DFT results

Within PBEsol, BaHgAsH in No. 129 (-1.5% biaxial strain in the (001) plane, other dimensions held) (remark: without LO-TO splitting) is found to have a highest zone-center phonon frequency of 803 cm⁻¹.
Na2ZnCl4 in Cmmm was studied in r²SCAN (remark: without LO-TO splitting), where its highest zone-center phonon frequency equals 237 cm⁻¹.
Within HSE06, SnB2TiS6 in No. 148 (+0.5% biaxial strain in the (0001) plane) (remark: without LO-TO splitting) is found to have a highest zone-center phonon frequency of 827 cm⁻¹.
Within PET-OMAD-S (machine-learned potential), TiCu3 in Pmmn (remark: without LO-TO splitting) is found to have a highest zone-center phonon frequency of 268 cm⁻¹.
Within r²SCAN, NbGaF6 in No. 149 (+1.6% biaxial strain in the (0001) plane, other dimensions held) (remark: doubtful: it relaxed to a cell whose proportions differ from the given one's by over 8%; without LO-TO splitting) is found to have a highest zone-center phonon frequency of 660 cm⁻¹.
Na4H3F in I4/mmm was studied in r²SCAN (remark: without LO-TO splitting), where its highest zone-center phonon frequency equals 859 cm⁻¹.
Au2AsPSe8 in C2 was studied in r2SCAN+D3(BJ) (remark: without LO-TO splitting), where its highest zone-center phonon frequency equals 436 cm⁻¹.
La2PtAu in Amm2 was studied in PBEsol (remark: without LO-TO splitting), where its highest zone-center phonon frequency equals 129 cm⁻¹.